Simulation summary

Formula; Space group; System; Functional; Remark; Result
ScPt2Ge; Cmcm, #63; -; HSE06; -; "mean density of states in a window of roughly ±0.4 eV centred on EF 0.207 states/eV per atom; polycrystalline shear modulus in the Voigt-Reuss-Hill approximation 73.32 GPa; aggregate Young's modulus Y (VRH) 192.8 GPa; highest Γ-point phonon frequency of the simulation cell 292.0 cm⁻¹; polycrystalline Poisson's ratio ν (Hill average) 0.315; polycrystalline longitudinal sound velocity 4.617 km s⁻¹"
full-Heusler LiIrGa2; -; Sn-on-Ga substitution, 1 in every 16 substituted; r2SCAN; -; mean density of states in a window of roughly ±0.4 eV centred on EF 0.394 states/eV per atom
La2AuZnSi2; P-6m2, #187; -; HSEsol; -; mean density of states in a window of roughly ±0.2 eV centred on EF 0.654 states/eV per atom
Ba3Al2Sn2; -; (100)-oriented film, around 11 angstroms thick, outermost aluminum swapped out for indium; vdW-DF2; -; workfunction 3.66 eV
In7AsSb6; R3m, #160; -; HISS; -; mean density of states in a window of roughly ±0.4 eV centred on EF 0.044 states/eV per atom
WMoSiGe3; Amm2, #38; neutral antisite Si on the W sublattice, periodic cell with 36 atoms; r2SCAN; -; mean density of states in a window of roughly ±0.4 eV centred on EF 0.287 states/eV per atom
Hf9In2Al; P4/mmm, #123; neutral In vacancy, periodic cell with 24 atoms; r2SCAN; -; "mean outward relaxation of the nearest neighbours around the defect -0.017 angstrom; greatest distance moved by any host atom 0.039 angstrom"
InAuZrTe3; Cmcm; (010) surface, 14.9 Å film; PBEsol; -; mean density of states in a window of roughly ±0.2 eV centred on EF 0.161 states/eV per atom
HfZrTiS6; Cm, #8; isolated sheet, 1L; HSE06+D3; -; calculated E_gap 1.49 eV
Cs2Rb2OBr2; I4/mmm; neutral Li interstitial, 35-atom cell, from the pure elements; PET-OMat-S (machine-learned potential); -; formation energy 0.19 eV
CoPt3; R-3m, #166; (11-20) slab, 8.2-Å-thick slab; PBEsol; -; workfunction 5.20 eV
Fr2ZnF4; I4/mmm, #139; S-on-F substitution (next to 1 Zn), 1 in every 20 substituted; r²SCAN+D3(BJ); doubtful: it includes the strain energy of another functional's geometry; ΔE_sub 5.50 eV